First-principles data

GeLaSiTc in Cmcm was studied in r2SCAN meta-GGA, where its formation energy per atom equals -0.72 eV per atom.
NaO2Ta in P63/mmc was studied in HSE06 hybrid DFT, where its calculated lowest direct bandgap equals 2.35 eV, its density ρ equals 9.05 g/cm^3 and its ΔE vs. competing phases equals 18 meV atom⁻¹.
Within HSE06 hybrid DFT, Cu2SSe3SnZn in P1 is found to have a mean atomic volume of 22.6 Å³ per atom.
AcAlSi in I41md was studied in phonons alone in PBEsol, at 300 K, where its 300 K mean free path of conduction electrons equals 23.4 nm.
CHgTi3 in Pm-3m was studied in DFT (PBEsol), where its calculated bandgap energy equals 0.00 eV.
RuZr3 in P4/mmm was studied in isotropic Eliashberg theory in PBEsol, where its superconducting critical temperature T_c from the isotropic Eliashberg equations equals 1.7 K.
AuCs3Hg in R3c was studied in r2SCAN meta-GGA, where its net magnetization equals 0.00 μ_B/atom.
Within r2SCAN meta-GGA, Ba2TiO4 in Cmcm is found to have a density ρ of 5.96 g/cm^3, a ΔE vs. competing phases of 15 meV atom⁻¹ and an E_coh per atom of 6.15 eV per atom. Measurements on Ba2TiO4 (P21/c) find a density of 5.3 g/cm³ (pycnometric).
AlH5Rb2 in P4/mmm was studied in HSE06 hybrid DFT, where its calculated lowest direct bandgap equals 3.70 eV.
Within PBE, for the best-conducting or the mean polarisation, CInZr2 MAX phase (wavelength: 500, thickness: 10) is found to have an E_pl of the lowest plasmon mode (best-conducting or average polarization) of 14.90 eV.
Within r2SCAN+rVV10, from the optical spectrum, SbTl in Pm-3m is found to have an intraband plasma energy ħω_p of 8.74 eV.
Within r2SCAN meta-GGA, BeCl4Li2 in R-3 is found to have a mean atomic volume of 22.7 Å³ per atom.
Within HSE06 hybrid DFT, LiZr2Te2S in R-3m is found to have a formation energy per atom of -1.34 eV per atom.
Within rev-vdW-DF2, BaAs4O6S in P6/mmm is found to have a mean atomic volume of 16.4 Å³ per atom.
P2S3 in C2 was studied in r2SCAN+D4, where its density ρ equals 2.24 g/cm^3 and its ΔE vs. competing phases equals 35 meV atom⁻¹.
H3NNaO3P in P63 was studied in r2SCAN, of the electrons alone, at long wavelengths, where its n equals 1.553 and its double refraction equals 0.035.
C4N4PtZn in Cccm was studied in r2SCAN, of the electrons alone, at long wavelengths, where its n equals 1.715 and its double refraction equals 0.225.
Within r2SCAN with spin-orbit coupling, by independent particles and with the shift to HSE06's gap, SeBr2Cl2 in I-42m (gap: HSE06, wavelength: 589, thickness: 500) is found to have a polarization anisotropy of the absorption onset with spin-orbit coupling of 0.04 eV, an optical absorption coefficient at 589 nm including spin-orbit coupling of 0.00 per μm, a solar cell efficiency limit η_max at 500 nm absorber thickness including spin-orbit interaction of 2.2 %, an ion-clamped dielectric constant (independent-particle approximation, SOC included) of 5.38 and an Abbe number with SOC of 8.9.
Within HSE06 hybrid DFT, MgB4O7 in R-3 is found to have a calculated bandgap energy of 7.55 eV.
PdS2Se2Zr in R-3m (no spin) was studied in r2SCAN+rVV10, where its mean atomic volume equals 22.8 Å³ per atom.
Within HSE06 hybrid DFT, CaThF6 in P321 is found to have a net magnetization of 0.00 μ_B/atom.
CaCs4F6 in R-3c was studied in r2SCAN meta-GGA, where its calculated bandgap energy equals 6.35 eV.
Within r2SCAN+rVV10, FH2Li3 in Immm is found to have a calculated bandgap energy of 5.09 eV.
NbReSi in P-62m was studied in isotropic Eliashberg theory in PBEsol, where its superconducting critical temperature T_c from the isotropic Eliashberg equations equals 7.3 K. Measurements on NbReSi (FeTiSi type (oI36), Ima2) find a superconducting temperature of 5.1 K.
SiBr2 in Cmcm was studied in r2SCAN+D4, where its calculated bandgap energy equals 1.98 eV.
NiPtTe2 in R3m was studied in r2SCAN+rVV10, where its majority-minus-minority spin polarisation of the current equals 0.0 %, its RMS Fermi velocity v_F,rms equals 7.43 10⁵ m/s, its minimum plasma frequency over all directions equals 4.47 eV, its bulk resistivity times mean free path, ρ_0λ equals 11.6 10⁻¹⁶ Ω m², its ρλ figure of merit along the optimum axis equals 9.8 10⁻¹⁶ Ω m² and its worst-axis ρλ product equals 18.7 10⁻¹⁶ Ω m².
Within r2SCAN meta-GGA, CuLaPb3 in Pm-3m is found to have a density ρ of 9.49 g/cm^3, an E_coh per atom of 3.36 eV per atom and a DOS at the Fermi level of 0.674 per eV per atom.
Within r2SCAN+rVV10, AgO2Tl in R-3m is found to have a formation energy per atom of -0.58 eV per atom.
Within r2SCAN+rVV10, Li3NbO4 in Pmn21 is found to have a net magnetization of 0.00 μ_B/atom.
MgO4W in C2/m was studied in r2SCAN+rVV10, where its calculated bandgap energy equals 3.40 eV. Measurements on MgO4W (wolframite, P2/c) find a band gap of 4.06 eV (direct, optical absorption).
Within r2SCAN meta-GGA, Pt2RhTi in P4/mmm is found to have a calculated bandgap energy of 0.00 eV.
Cl3CsZn in Amm2 was studied in a switching path (energies and Berry phases in r2SCAN), where its intrinsic coercive field equals 43.4 MV/cm.